With r2SCAN meta-GGA, we obtain for a (11-20)-oriented surface of rhombohedral AuPt2Ru (space group R-3m, #166) (5.5 Å thick film) a specific surface energy of 1.96 J m-2.
Calculations on the (100) surface of AgTaO3 (space group P4/mbm) (8.3 Å film) with HSE06 hybrid DFT yield a calculated energy band gap of 3.56 eV.
Calculations on the point defect Br_{O} (site 2 of 2) in rhombohedral BiLa3O6 (space group R-3, #148) (on 1 of 24 sublattice sites) with MACE-MPA-0 (machine-learned potential) yield a substitutional energy of 2.13 eV.
With mBEEF, we obtain for a (100)-oriented surface of tetragonal Ni3W (space group I4/mmm, #139) (3.5 Å thick film) (remark: doubtful: it includes the strain energy of another functional's geometry) a specific surface energy of 2.77 J m-2.
Calculations on the (110) surface of RbHgF2Br (space group P21/m) (15.6 Å film) with PET-MAD-S 1.6 (machine-learned potential) yield a specific surface energy of 0.15 J m-2.
Calculations on a (001)-oriented surface of cubic Al (aluminium) (space group P4_132, #213) (8.7 Å thick film) with r2SCAN meta-GGA yield a calculated energy band gap of 0.00 eV. In experiments on bulk Al (Fm-3m), the band gap is 0 eV (a metal, no gap).
Calculations on a (001)-oriented surface of tetragonal Hf2Ir (space group I4/mmm, #139) (5.2 Å thick film) with MACE-MPA-0 (machine-learned potential) yield a specific surface energy of 1.82 J m-2.
Calculations on a (010)-oriented surface of monoclinic PdPtSe2Te2 (space group Pc, #7) (6.5 Å thick film) with GGA-PBEsol yield a calculated direct gap Eg,dir of 0.696 eV.
With PBEsol+DMFT, we obtain for the point defect N_{O} in cubic FeO6Sr2Ta (space group Fm-3m, #225) (on 1 of 24 sublattice sites) (remark: not the ground state) a largest screened d-shell local moment in the paramagnetic phase of 4.678 Bohr magnetons and a highest instantaneous on-site magnetic moment of the d electrons of 4.708 Bohr magnetons.
Calculations on VFe4Au (space group F-43m) with DFT-LDA (remark: doubtful) yield a mean density of states in a window of roughly ±0.4 eV centred on EF of 0.826 states/eV per atom, a spin polarisation in the vicinity of the Fermi level of -9.59 % and a maximum local spin moment of 1.691 Bohr magnetons.
With r2SCAN meta-GGA, we obtain for a (100)-oriented surface of orthorhombic BaEr2NiO5 (space group Immm, #71) (3.7 Å thick film) a net magnetic moment μ of 0.89 Bohr magnetons per atom.
With vdW-DF2, we obtain for trigonal PtSe6Ti2 (space group P-31m, #162) an arithmetic mean of the Voigt and Reuss shear moduli of 12.61 GPa, an aggregate Young's modulus Y (VRH) of 32.90 GPa, an elastic stiffness c11 of 82.80 GPa, an elastic stiffness c12 of 27.25 GPa, an elastic stiffness c13 of 12.10 GPa and an elastic stiffness c33 of 27.24 GPa.